Calculated properties

r²SCAN+rVV10 gives the reaction Ru(tmm)(CO)3 → Ru(tmm)(CO)2* + CO (Ru(tmm)(CO)3 = tricarbonyl(trimethylenemethane)ruthenium) at a full inhibitor layer of butylamine (bound by BuNH2 → C4H11N*; 1.7 per nm²) on a-Si3N4 surface bearing 4.3 NH2 groups and 4.3 NH groups per nm² (1.16 nm² cell) (remark: an unconfirmed saddle; one patch of a glass that a learned potential made; the reference layer relaxed to a lower form; the slab has a lower form) an interatomic distance between the reacting ruthenium and nitrogen atoms at the transition state of 2.76 angstrom and an interatomic distance between the reacting ruthenium and carbon atoms at the transition state of 2.57 angstrom.

r²SCAN+rVV10 predicts that the reaction [C4H12NSi]* + Ru(acac)2(CO)2 → [C4H12NSi]Ru(acac)2(CO)* + CO (Ru(acac)2(CO)2 = bis(acetylacetonato)dicarbonylruthenium) at a full inhibitor layer of bis(dimethylamino)dimethylsilane (bound by SiMe2(NMe2)2 + H* → SiC4H12N* + C2H7N; 2.1 per nm²), less one molecule per cell, on amorphous SiO2 with 4.1 OH/nm² (1.45 nm² cell) (remark: one patch of a glass that a learned potential made; the reference layer relaxed to a lower form; the slab has a lower form) has an interatomic distance between the reacting ruthenium and nitrogen atoms at the transition state of 2.21 angstrom and an interatomic distance between the reacting ruthenium and carbon atoms at the transition state of 2.54 angstrom.

r²SCAN+rVV10 predicts that the reaction [C5H6N]* + Ru(tmm)(CO)3 → [C5H6N]Ru(tmm)(CO)2* + CO (Ru(tmm)(CO)3 = tricarbonyl(trimethylenemethane)ruthenium) at a full inhibitor layer of pyridine (bound by pyridine + H* → C5H6N*; 1.4 per nm²), less one molecule per cell, on amorphous TiO2 with 4.1 OH per nm² (1.46 nm² cell) (remark: an unconfirmed saddle; one patch of a glass that a learned potential made) has an interatomic distance between the reacting ruthenium and nitrogen atoms at the transition state of 3.36 angstrom and an interatomic distance between the reacting ruthenium and carbon atoms at the transition state of 3.35 angstrom.

r²SCAN+rVV10 gives the reaction Ru(EtCp)(NC4H4) → Ru(EtCp)* + NC4H4* (Ru(EtCp)(NC4H4) = (ethylcyclopentadienyl)(pyrrolyl)ruthenium) at a full inhibitor layer of aniline (bound by aniline → C6H6N* + ½ H2; 1.9 per nm²), less one molecule per cell, on bare Ru(0001) (1.57 nm² cell) an interatomic distance between the reacting ruthenium and nitrogen atoms at the transition state of 2.82 angstrom, a rTS(Ru–C), shortest of 5 reacting contacts of 2.35 angstrom, a largest of 5 reacting Ru–C interatomic distances at the saddle point of 5.11 angstrom and a Ru–Ru distance at the reaction center in the transition-state structure of 2.50 angstrom.

r²SCAN+rVV10 predicts that the reaction [C4H12NSi]* + Ru(tmm)(CO)3 → [C4H12NSi]Ru(tmm)(CO)2* + CO (Ru(tmm)(CO)3 = tricarbonyl(trimethylenemethane)ruthenium) at a full inhibitor layer of bis(dimethylamino)dimethylsilane (bound by SiMe2(NMe2)2 + H* → SiC4H12N* + C2H7N; 1.8 per nm²) on amorphous Al2O3 with 7.2 OH/nm² (1.11 nm² cell) (remark: an unconfirmed saddle; one patch of a glass that a learned potential made; the slab has a lower form) has an interatomic distance between the reacting ruthenium and nitrogen atoms at the transition state of 2.97 angstrom and an interatomic distance between the reacting ruthenium and carbon atoms at the transition state of 2.76 angstrom.

r²SCAN+rVV10 gives the reaction [C6H6N]* + Ru(tmm)(CO)3 → [C6H6N]Ru(tmm)(CO)2* + CO (Ru(tmm)(CO)3 = tricarbonyl(trimethylenemethane)ruthenium) at a full inhibitor layer of aniline (bound by aniline + OH* → C6H6N* + H2O; 2.3 per nm²), less one molecule per cell, on m-ZrO2(-111) hydroxylated with 4.5 bridging OH nm⁻² (1.33 nm² cell) (remark: an unconfirmed saddle) an interatomic distance between the reacting ruthenium and nitrogen atoms at the transition state of 2.98 angstrom and an interatomic distance between the reacting ruthenium and carbon atoms at the transition state of 2.70 angstrom.

r²SCAN+rVV10 gives the reaction [C6H4N3]* + Ru(tmm)(CO)3 → [C6H4N3]Ru(tmm)(CO)2* + CO (Ru(tmm)(CO)3 = tricarbonyl(trimethylenemethane)ruthenium) at a full inhibitor layer of benzotriazole (bound by benzotriazole → C6H4N3* + ½ H2; 4.7 per nm²), less one molecule per cell, on bare Cu(111) (1.48 nm² cell) an interatomic distance between the reacting ruthenium and nitrogen atoms at the transition state of 2.09 angstrom and an interatomic distance between the reacting ruthenium and carbon atoms at the transition state of 2.93 angstrom.